DFT results

ωB97X-D3(BJ) run on reactant complex of the gas-phase reaction CoCp(CO) + Si(CH3)(OSiH3)3 → Co(Si(OSiH3)3)(CH3)Cp(CO), triplet; second reactant: a molecular model of a methyl; surface modeled: a low-k organosilicate finished: entropy at 298 K and 1 bar relative to the separated reactants = -177.4 J/(mol K), Co-O distance (additional bond between the two reactants) = 2.28 Å, Co-O Mayer bond order (additional bond between the two reactants) = 0.14, total Hirshfeld charge on the first reactant's atoms = -0.09 e, net spin population on the first reactant's atoms = 1.94
rev-vdW-DF2 run on elementary step Rh(CH2CHCH)(CO)2* + * → Rh(CO)2* + CH2CHCH* on Rh(211) finished: Rh-C distance in the transition state (breaking bond) = 2.55 Å, magnitude of the transition state's imaginary frequency (rigid slab) = 90 cm-1, net Bader charge on the adsorbate in the transition state = -0.54 e, zero-point correction to the forward barrier = -0.05 eV
transition-state theory on rev-vdW-DF2//r²SCAN+rVV10 run on bare Al(111), reaction RuCp2 → Ru(C5H5)* + C5H5* (dissociative adsorption), 1.10 nm² cell (remark: r2SCAN+rVV10 missed its lab check on barriers; a higher saddle may lie on the way) finished: log10 of the rate constant of crossing the barrier in s⁻¹ (from the adsorbed state, 100 °C) = -0.9, log10 of the rate constant of crossing the barrier in s⁻¹ (from the adsorbed state, 200 °C) = 2.1, log10 of the rate constant of crossing the barrier in s⁻¹ (from the adsorbed state, 300 °C) = 4.1, log10 of the rate constant of crossing the barrier in s⁻¹ (from the adsorbed state, 400 °C) = 5.4
rev-vdW-DF2 run on SiH3N(CH3)2 adsorbed on Ni-terminated δ-Ni2Si(100) (axes b < a < c) precovered with 1.3 iPr-amd per nm², 1.57 nm² cell, iPr-amd: N,N'-diisopropylacetamidinate (remark: the surface itself rearranges; the layer rearranges into a higher form than its reference, and a lower one may exist) finished: shortest bond from adsorbate Si to surface Ni = 2.31 Å, shortest bond from adsorbate H to surface Ni = 1.51 Å, longest C-N bond length within the adsorbate = 1.46 Å, N-Si bond length within the adsorbate = 1.75 Å, longest Si-H bond length within the adsorbate = 1.82 Å
r²SCAN+rVV10 run on pristine W(110), surface W atom (bonded to 10 W, and to N of the adsorbate; 0.1 Å above the adsorbate-free surface's top heavy atom) beside intact adsorbed NMe3, adsorbed at an areal density of 0.88/nm² finished: shortest bond length W-W = 2.75 Å, longest bond length W-W = 3.19 Å, bond length W-N (to the adsorbate) = 2.39 Å
RPBE//rev-vdW-DF2 run on C2H6(a) → 2 CH3(a) over the Hf/N-terminated HfN(100) facet (remark: the program warned about an electronic state) finished: energy of the transition state relative to the gas-phase reactant = 2.69 eV
PBEsol ΔSCF on r²SCAN+rVV10 geometries run on Ru(0001) with one hcp-bound O atom per four top-layer Ru atoms (2×2 periodicity), C atom (bonded to H and 2 C; one of 5 alike) of intact adsorbed PhSH, adsorbed at an areal density of 0.99/nm² (remark: not checked against measurements; at best metastable, as a reacted form is lower) finished: core-level C 1s binding-energy shift (relative to C bonded to H and 2 C in gaseous PhSH, 1.39 and 1.39 Å from its heavy neighbours, after adding the adsorbate-free surface's work function) = -0.77 eV
LAK with a full core hole on r²SCAN geometries run on amorphous indium-zinc oxide (1:3 In:Zn), O atom (neighbours Zn at 1.95 Å (which has 4 O), Zn at 2.00 Å (4 O), Zn at 2.02 Å (4 O), Zn at 2.12 Å (3 O); 3.7 Å from the defect) at an O vacancy (charge 0; the missing O was bonded to 2 In and 2 Zn; nearest metals In at 1.4 Å, Zn at 2.1 Å, In at 2.7 Å, Zn at 3.2 Å and Zn at 3.3 Å) (remark: such values missed their lab check; a learned potential made the glass; includes a lasting rearrangement of the glass) finished: shift of the onset of the O K-edge absorption (relative to the same atom without the defect) = -0.06 eV, shift of the centroid of the O K-edge absorption (relative to the same atom without the defect) = -0.16 eV
RPBE//rev-vdW-DF2 run on C2H2* dissociation to 2 CH* on the Al termination of Al3Ti(110) (remark: not checked against measurements) finished: reaction energy (each species adsorbed separately) = 0.27 eV
HSE06 ΔSCF run on all-amorphous Al2O3-on-InGaZnO4 stack, added F atom (bonded to 2 Al at 1.89 to 1.90 Å and 1 In at 2.40 Å; 0.7 Å into the amorphous Al2O3 from the interface) at an O vacancy with added 2 F (charge 0; 0.5 Å into the amorphous Al2O3 from the interface) in a stack (remark: atoms' shifts narrowly missed their lab check; one small model of the interface; includes a wider rearrangement of the stack; atoms move off their sites) finished: core-level F 1s binding energy (from the valence band maximum of amorphous InGaZnO4, calibrated to one measured line) = 683.35 eV
r²SCAN-D4//PBE0-D3(BJ) run on gas-phase reaction Y(nPr)3 → Y(nPr)2 + nPr (remark: not checked against measurements) finished: bond dissociation enthalpy at 298 K = 254.8 kJ/mol
r²SCAN run on CoSi2 (Fm-3m), fluorite-type structure, under a constant hydrostatic tension of 2 GPa, in tension along [100], other stresses relaxed, stress and strain counted from the hydrostatic state (remark: run without spin, though a magnetic state lies lower at the highest stress) finished: distance between the Si-Si neighbours that the load stretches most (at 12.5% tensile strain) = 2.999 Å
HSE06 run on cadmium(II) telluride, Au_Cd (remark: a further charge may be stable) finished: highest stable charge = 0.00 e, lowest stable charge = -1 e
HSE06 run on diamond cubic Si (Fd-3m), Ge on Si's site next to interstitial Fe, charge +1, spin 3/2, about Cs symmetry, nucleus: Si with 4 Si at 2.36 to 2.43 Å and 1 Fe at 2.68 Å, 2.68 Å from the atom with the most spin finished: net spin on the atom (in its Voronoi cell) = 0.014 electrons, net s spin on the atom (in its PAW sphere) = 0.002 electrons, net p spin on the atom (in its PAW sphere) = 0.007 electrons
RPBE//rev-vdW-DF2 run on the reaction CH3CC* + O* → CH2CC* + OH* on Cu(111) (remark: not checked against measurements) finished: reaction energy (each species adsorbed separately) = 0.39 eV
rev-vdW-DF2 run on Sb in place of one Pt atom 2.3 Å below the Pt(111) surface finished: height of Sb above the clean surface's top atoms = -2.07 Å, displacement of Sb from the lattice site = 0.23 Å, distance from Sb to the nearest Pt = 2.74 Å, Bader charge of Sb = 1.11 e, largest displacement of a host atom = 0.13 Å
PBEsol on r²SCAN+rVV10 geometries run on free-standing (001) slab of polar orthorhombic (Pca21) Hf0.5Zr0.5O2 with 6 cation layers, polar axis c, Hf and Zr in alternate planes, with 2 × (O replaced by NH) on each face per 26 Å² cell, faces named by its polarization as cut (remark: not checked against measurements; the film left that phase as it relaxed, and what it became depends on the search) finished: excess energy per surface area (mean of both faces, relative to the crystal and free NH3 and H2O at 0 K) = 2.558 J/m², energy relative to the bulk monoclinic (P21/c) phase and free NH3 and H2O at 0 K = 759.5 meV per cation
LAK on r²SCAN geometries run on low-density a-InGaZnO4 model with ρ = 5.24 g·cm⁻³, Ga atom (bonded to 4 O; 3.73 Å from the defect) at an O vacancy (charge 0; the missing O was bonded to 2 In and 2 Zn; nearest metals In at 2.1 Å, In at 2.1 Å, Zn at 2.5 Å, Zn at 2.6 Å and Ga at 3.7 Å) (remark: such values missed their lab check; a learned potential made the glass; includes a lasting rearrangement of the glass) finished: quadrupole coupling C_Q of ⁷¹Ga = 6.5 MHz
HSE06 on r²SCAN+rVV10 geometries run on wurtzite AlN co-doped with Mg (16.7% of cation sites) and Ta (8.33% of cation sites), (0001) film, +1% epitaxial strain, one Al36Mg8Ta4N48 SQS supercell (remark: this method missed its lab check) finished: calculated band gap (counting any defect levels) = 3.3 eV
scalar-relativistic r²SCAN run on Ar + Y system (two neutral atoms in free space), lowest-lying state found, rV(r)/(Z_1Z_2) in atomic units (remark: not checked against measurements) finished: screening function (0.6 Å apart) = 0.0448, screening function (0.7 Å apart) = 0.0329, screening function (0.8 Å apart) = 0.0246, screening function (0.9 Å apart) = 0.0183, screening function (1 Å apart) = 0.0135, screening function (1.1 Å apart) = 0.0101
PBEsol run on hexagonal AsCV2 (P6_3/mmc), r2SCAN-optimized geometry finished: product ρλ of resistivity and mean free path (constant mean free path, along a) = 12.6 ×10⁻¹⁶ Ω m², product ρλ of resistivity and mean free path (constant mean free path, along c) = 8.56 ×10⁻¹⁶ Ω m², product ρλ of resistivity and mean free path (constant mean free path, from the conductivity's mean over directions) = 10.9 ×10⁻¹⁶ Ω m²
optB88-vdW//r²SCAN+rVV10 run on amorphous WO3 with an OH density of 4.1 nm⁻², as a model of native W oxide, reaction C4H9S* → C4H8 + S* + H* at a full inhibitor layer of butanethiol (bound by BuSH + OH* → C4H9S* + H2O; 4.1 per nm²), simulation cell cross-section 1.46 nm² (remark: r2SCAN+rVV10 missed its lab check on layers' densities and losses; one patch of a glass that a learned potential made) finished: activation barrier = 1.70 eV, reaction energy (to the adsorbed products) = 0.87 eV, reaction energy (to the separated products) = 1.55 eV, desorption energy of the gaseous product = 0.68 eV
rev-vdW-DF2 run on the transition state for diffusion of H into the Sc-terminated ScSi(010) surface, axes c < a < b, 1.7 H atoms/nm², between its most stable site on the surface and that up to 2.15 Å deep finished: vibrational frequency of H in the fixed host (lower of two modes across the path) = 958 cm⁻¹, vibrational frequency of H in the fixed host (higher of two modes across the path) = 1736 cm⁻¹
HSE06+rVV10 on r²SCAN+rVV10 geometries run on single K atom on freestanding 1T-PtSe2 monolayer with one Se vacancy in the top Se layer, adsorbed state reached from the upper face, periodic substrate layer of 47 atoms finished: highest filled level relative to the vacuum (on the atom's side) = -4.73 eV, lowest empty level relative to the vacuum (on the atom's side) = -3.93 eV